Calculated properties

ZrSi5C3Ge3 [Pm, No. 6] was studied in revPBE, where its density of states within about 0.4 eV of the Fermi level equals 0.324 states/eV per atom.
Within RPBE, Sb2TaMoO8 [I-4, No. 82] is found to have a density of states within about 0.4 eV of the Fermi level of 0.186 states/eV per atom and a largest spin moment on one atom of 0.690 μB.
Within DFT-LDA, TaAsCl [P-6m2, No. 187] (P-6m2 order with 33% unlike pairs) is found to have a density of states within about 0.4 eV of the Fermi level of 0.480 states/eV per atom.
Within DFT-LDA, TiTaNbCo9 [P4mm, No. 99] is found to have a density of states within about 0.4 eV of the Fermi level of 1.224 states/eV per atom.
Within DFT (PBEsol), MnFe2Ni9 [P-3m1, No. 164] (-1.5% biaxial strain in the (0001) plane) is found to have a density of states within about 0.4 eV of the Fermi level of 0.844 states/eV per atom, a spin polarisation near the Fermi level of -32.43 %, a largest spin moment on one atom of 3.119 μB, an energy relative to the unstrained cell of 7.313 meV/atom and a mean in-plane stress, positive in tension of -7.654 GPa.
Fe2PtNi9 [P4/mmm, No. 123] was studied in RPBE, where its density of states within about 0.4 eV of the Fermi level equals 1.011 states/eV per atom, its spin polarisation near the Fermi level equals -55.17 % and its largest spin moment on one atom equals 2.853 μB.
SnZrNb2S8 [P3m1, No. 156] (-1.6% biaxial strain in the (0001) plane) was studied in PBE+D3(BJ), where its density of states within about 0.4 eV of the Fermi level equals 0.322 states/eV per atom, its energy relative to the unstrained cell equals 5.761 meV/atom and its mean in-plane stress, positive in tension equals -3.000 GPa.
RuV2NbO8 [Cm] (+0.75% uniaxial strain along [001]) was studied in DFT (PBEsol), where its density of states within about 0.4 eV of the Fermi level equals 0.355 states/eV per atom, its spin polarisation near the Fermi level equals 40.44 %, its largest spin moment on one atom equals 0.722 μB, its energy relative to the unstrained cell equals 0.280 meV/atom and its uniaxial stress, positive in tension equals 1.233 GPa.